Calculated properties

Within DFT (LDA), CoB (P6₃/mmc, hexagonal) is found to have a minimum optical phonon frequency ω_min at the Γ point (imaginary modes negative) of 290.6 cm-1.

ZrPd₃ (I4/mmm, tetragonal) (on the lattice of TaPd3) was studied in DFT (PBEsol), where its resistivity ρ at 300 K equals 9.5 uOhm cm.

Within PET-MAD-S 1.6 (machine-learned potential), Ta₂ZrCN₂ (P3m1, trigonal) is found to have a volume per atom of 11.4 Å^3/atom.

Within PET-MAD-S 1.6+D3(BJ) (machine-learned potential), Ga₃B₂P₅ (Imm2, orthorhombic) is found to have a B0 of 110 GPa.

Rh₇Ga (Fm3̄m, cubic) (+2.4% uniaxial strain along [001]) was studied in DFT (LDA), where its average DOS within approximately ±0.2 eV of the Fermi level equals 1.100 states/eV per atom.

ScInSe₂ (P6₃/mmc, hexagonal) (+2% biaxial strain in the (0001) plane) was studied in r²SCAN+rVV10, where its strain-induced change in total energy equals 5.675 meV atom⁻¹ and its mean in-plane normal stress in the tension-positive convention equals 1.768 GPa.

SnGe₂S₆ (C2/c, monoclinic) was studied in AM05, where its formation energy per atom equals -0.24 eV atom⁻¹.

Within r²SCAN+rVV10, PbCdSe₂ (P3m1, trigonal) is found to have a minimum optical phonon frequency ω_min at the Γ point (imaginary modes negative) of 16.32 cm-1.

Within DD-PBE0, ordered MgS₀.₆Se₀.₄ (Cm, monoclinic) (-2.4% biaxial strain in the (001) plane) is found to have a calculated minimum direct band gap of 4.550 eV.

ordered Sn₀.₇₅Ge₀.₂₅S₀.₅Se₁.₅ (P3m1, trigonal) was studied in optPBE-vdW (remark: doubtful: the gap is so narrow that the bands may be crossed or inverted), where its calculated minimum direct band gap equals 0.400 eV.

PbMg₃SeTe₃ (P3m1, trigonal) was studied in DFT (r2SCAN), where its mh* (harmonic average over directions) equals 0.817 m0.

Sn₃Pb₂SeTe₄ (C2/m, monoclinic) was studied in GAM, where its formation energy per atom equals -0.25 eV atom⁻¹.